Computed values

Formula & Case & Functional & Remark & Result \\
\hline
freestanding corundum-type Al$_2$O$_3$ (α phase, R$\bar{3}$c) nanosheet with (11$\bar{2}$0) faces and a thickness of 3 cation layers & hkl relative to a 4.8 Å × 4.8 Å × 13.0 Å cell, unpassivated & one-shot HSE06 on r2SCAN+rVV10 orbitals and geometries & this method missed its lab check; it may have no barrier to the lower form; only metastable; the k-mesh can miss a band edge & ionisation energy (from the bulk band edge, mean of both faces) 9.74 eV \\
Ga-doped wurtzite Al$_{0.75}$Sc$_{0.25}$N with Ga on 8.33% of cation sites & (0001) thin film under +3% biaxial strain, one quasirandom Al$_{32}$Sc$_{12}$Ga$_4$N$_{48}$ supercell & r²SCAN & not checked against measurements & static permittivity perpendicular to c (at fixed strain) 9.81; static permittivity along c (at fixed strain) 14.12 \\
Σ9 (114)[1-10] symmetric tilt grain boundary in bcc Mo & loading along the GB normal at 0 K, no Poisson relaxation, 36-site bicrystal cell, narrowest dimension 4.5 Å, GB separation 14 Å, cutoff 520 eV, strain from clean bicrystal length L$_0$, σ > 0 in tension & r²SCAN & - & normal stress (at 0% strain) 0.1 GPa; normal stress (at 3% strain) 9.8 GPa; normal stress (at 6% strain) 17.8 GPa; normal stress (at 9% strain) 23.8 GPa; normal stress (at 12% strain) 27.3 GPa \\
gas-phase dissociative electron attachment e⁻ + Ta(iPr)Cl4 → TaCl4 + iPr⁻ & - & B2GP-PLYP-D3(BJ)//ωB97X-D3(BJ) & not checked against measurements & thermochemical threshold energy at 0 K 2.57 eV \\
gaseous SbCl2(SH)⁺ & doublet, cation of: dichloro(sulfanyl)antimony & ωB97X-D3(BJ) & - & shortest Sb-Cl distance (center to ligand) 2.274 Å; longest Sb-Cl distance (center to ligand) 2.341 Å; Sb-S distance 2.522 Å; Cl-Sb-Cl angle 98 degrees; smallest Cl-Sb-S angle 71 degrees; largest Cl-Sb-S angle 95 degrees \\
interstitial F at the coincidence interface of Al3Sc(111) with Ti-terminated TiN(111) & one solute atom per 0.87 nm², matched at 1:4 surface cells, rotated by 0°, TiN strained by -3.4% and -3.4% & GGA-PBEsol & not checked against measurements; an idealized interface, with no sites tried inside the TiN & segregation energy from an interstitial site in bulk Al3Sc (negative if bound) (most stable site) -0.56 eV \\
otherwise H-covered Si(001)-2×1 & reaction SiH2CH3* → SiH* + CH4(g) (elimination from an adsorbed fragment; the group's CH3 leaves with one of its own H atoms) at the two atoms of one dimer (Si-SiH2CH3 and Si-H), 2.36 nm² cell & transition-state theory on HSE06-D3(BJ)//r2SCAN+rVV10 & not checked against measurements & log10 of the rate constant of crossing the barrier in s⁻¹ (400 °C) -7.3; log10 of the rate constant of crossing the barrier in s⁻¹ (600 °C) -2.5; log10 of the rate constant of crossing the barrier in s⁻¹ (800 °C) 0.5; log10 of the rate constant of crossing the barrier in s⁻¹ (1000 °C) 2.5 \\
surface reaction SiClN(C(CH$_3$)(NCH(CH$_3$)$_2$))(CH(CH$_3$)$_2$)(ads) → iPr-amd(ads) + SiCl(ads) on the Ni/Si termination of NiSi(111) & iPr-amd: N,N'-diisopropylacetamidinate & harmonic transition-state theory on rev-vdW-DF2 & this method missed its lab check on barriers & log10 of the backward rate constant in s⁻¹ (300 °C, per site at unit coverages) -0.5 \\